First-principles data

Ca3TaNb3N8 (R-3m) | HSE06 | DOS within ~0.4 eV of E_F: 0.201 states/eV per atom | G_H: 137.3 GPa | Young's modulus (Voigt–Reuss–Hill average): 331.4 GPa | C11: 433.9 GPa | C12: 100.1 GPa | C13: 76.40 GPa
Mo3Co3Al2 (R32), (10-10) surface, 8.0 Å film | r²SCAN+rVV10 (remark: doubtful: it includes the strain energy of another functional's geometry) | E_surf: 2.67 J/m^2
TaFeBa₂O₆ (#123), substitutional nitrogen impurity at the oxygen site (N_O) (next to 2 Ta), substitution level 1/24 | PBEsol+DMFT (remark: not the ground state) | largest long-lived d-shell local moment in the paramagnetic state: 4.475 μ_B | highest instantaneous on-site magnetic moment of the d electrons: 4.533 μ_B
PdPt₆La₂B (#166) | HISS | DOS within ~0.4 eV of E_F: 0.426 states/eV per atom